When a Zn atom (neighbours O at 1.93, 1.99 and 2.04 Å; H at 1.76 Å; nearest metal Zn at 3.02 Å; 1.76 Å from the defect) at an O vacancy holding two H (charge +2; as one H on metal and a hydroxyl; the missing O was bonded to 1 In, 1 Ga and 1 Zn; nearest metals Zn at 1.9 Å, In at 2.1 Å, Ga at 2.7 Å, Zn at 3.4 Å and Zn at 3.4 Å) in amorphous InGaZnO4 of low density (5.53 g/cm³) is calculated with HSE06 on r²SCAN geometries (remark: such values missed their lab check; a learned potential made the glass), the zinc-67 quadrupolar coupling C_Q is -20.3 MHz and the asymmetry parameter of the nuclear quadrupole interaction is 0.42.